## ordered Ta₀.₂Nb₀.₈C(001) slab (space group I4/m)
r2SCAN results
workfunction: 3.61 eV

## pyrochlore Y₂Mn₂O₇
r2SCAN+U results
G-modulus: 121 GPa
elastic modulus: 303 GPa

## PdGe2 (space group Fm-3m)
r2SCAN results
G-modulus: 9 GPa
elastic modulus: 26 GPa

## MgCrCo₂P₂(101) slab (space group P2₁/m)
r2SCAN results
surface energy: 1.43 J m⁻²

## LiCuAs₃P (space group P2₁)
r2SCAN+rVV10 results
volume per atom: 19.0 Å3/atom

## YCo3O6 (space group Cmcm)
HSE06 results
calculated energy gap: 4.13 eV

## MgCdZnAs2 (space group I41/acd), temperature: 300
r2SCAN results
κ_L along c at 300 K (r2SCAN-BTE): 0.49 W/(m K)

## ordered V₃Cr₃Ge₁.₅Si₀.₅ (space group Pa3̄)
r2SCAN results
volume per atom: 12.4 Å3/atom

## ZnGa4P4S (space group R3m)
HSE06 with spin-orbit coupling where it matters, at 300 K results
electron density-of-states effective mass (HSE06): 1.69 m_e

## Tl3PbZrTe4I (space group C2/c)
r2SCAN+rVV10 results
calculated energy gap: 0.67 eV

## Sb₂SiO₅ (space group Cmc2₁)
r2SCANh results
total magnetic moment per atom: 0.00 Bohr magnetons per atom

## Y₈Pt₈O₂₇(101) slab (space group P4̄m2)
r2SCAN results
surface energy: 1.12 J m⁻²